Simulation summary

Task: estimate the vdW-DF-cx result for a neutral vacant tellurium site (site 1 of 6) in trigonal CdHgZnTe₃ in P3m1 (36-atom host supercell, chemical potentials taken from the elemental phases) (remark: doubtful: it includes the strain energy of another functional's geometry).
Answer: defect formation enthalpy ΔHf 2.1 eV

Q: What does PBEsol give for a neutral vacant niobium site in tetragonal LiAg₂NbSe₄ in P-42m (32-atom host supercell, chemical potentials taken from the elemental phases) (remark: doubtful)?
A: The defect formation enthalpy ΔHf is 5.2 eV.